Compound	Space group	Method	Result
Ca2Mo3O8	P-1	r2SCAN+U	spin splitting between the valence band edges 0.19 eV; energy separation between the spin-up and spin-down conduction band minima 0.05 eV
CeK2MnO4	P2/m	r2SCAN+U	paramagnetic Curie temperature θp 5.2 K